Simulation summary

Within DFT (PBEsol), the (100) surface of V3PtN (C2/m) (4.4 Å film) is found to have a density of states within about 0.2 eV of the Fermi energy of 0.975 states/eV per atom.

Within MS-PBEl, a Pd$_{6}$SnSb$_{2}$(10$\bar{1}$0) slab (No. 189) (19.3 Å film) is found to have a density of states within about 0.2 eV of the Fermi energy of 0.365 states/eV per atom.

Within hybrid DFT (HSE06), a (0001) slab of MgAg$_{3}$ (about 7 Å thick, with Zn for the outermost Ag) (remark: doubtful) is found to have a density of states within about 0.2 eV of the Fermi energy of 0.381 states/eV per atom.

Ge$_{3}$Te$_{4}$ (No. 166) was studied in BEEF-vdW (remark: doubtful), where its density of states within about 0.2 eV of the Fermi energy equals 0.636 states/eV per atom.

A (111) slab of TiAl$_{3}$ (about 9 Å thick, with Ir for the outermost Al) was studied in DFT-LDA, where its density of states within about 0.2 eV of the Fermi energy equals 0.765 states/eV per atom.

Within DFT (r2SCAN), the (11-20) surface of TaMo6 (R-3) (11.8 Å film) is found to have a density of states within about 0.2 eV of the Fermi energy of 0.747 states/eV per atom.

Within BEEF-vdW, a (001) film of ScNbGe (about 7 Å thick (on the ordered crystal's own axes), with La for the outermost Sc) is found to have a density of states within about 0.2 eV of the Fermi energy of 0.971 states/eV per atom.

Within TM, a CaAgGa$_{4}$(1 1 0) slab (No. 12) (5.1 Å film) (remark: doubtful) is found to have a density of states within about 0.2 eV of the Fermi energy of 0.403 states/eV per atom.

Within DFT (r2SCAN), a Zr$_{2}$ZnN(11$\bar{2}$0) slab (No. 166) (6.5 Å film) is found to have a density of states within about 0.2 eV of the Fermi energy of 0.663 states/eV per atom.

Within rMS-RPBEl, an ordered Ge$_{0.5}$Si$_{0.5}$C(1 0 0) slab (No. 40) (10.6 Å film) is found to have a density of states within about 0.2 eV of the Fermi energy of 0.238 states/eV per atom.

Within optB88-vdW, TiCo (No. 62) is found to have a density of states within about 0.2 eV of the Fermi energy of 0.870 states/eV per atom.

Within HSE12s, ScTi4Rh5 (P4/mmm) is found to have a density of states within about 0.2 eV of the Fermi energy of 0.697 states/eV per atom.

Hf3ZrCN2 (R3m) was studied in DFT (PBEsol), where its density of states within about 0.2 eV of the Fermi energy equals 0.556 states/eV per atom.

A (001) slab of TiTaSn (about 7 Å thick, with Al for the outermost Sn) was studied in DFT (PBEsol), where its density of states within about 0.2 eV of the Fermi energy equals 1.449 states/eV per atom.

Within DFT (PBEsol), a TiTaMo$_{3}$(1 1 0) slab (No. 42) (10.4 Å film) (remark: doubtful: the average over energy may be far from the value at the Fermi level itself, and can even change the other way) is found to have a density of states within about 0.2 eV of the Fermi energy of 0.994 states/eV per atom.

a MoSi2-type Au$_{2}$Al(1 0 1) slab (9.3 Å film) was studied in DFT (PBEsol), where its density of states within about 0.2 eV of the Fermi energy equals 0.304 states/eV per atom.